DFT results

## polar Pca2₁ phase of Hf$_{0.5}$Zr$_{0.5}$O$_2$ with 6.25 cat.% Ti, (001) film, +1% biaxial strain, one Hf$_{15}$Zr$_{15}$Ti$_2$O$_{64}$ SQS
r2SCAN+rVV10 results
volume per cation site: 33.72 Å³
mean polar displacement of the anions from their fluorite sites: 0.265 Å
mean in-plane stress (positive if tensile): 4.0 GPa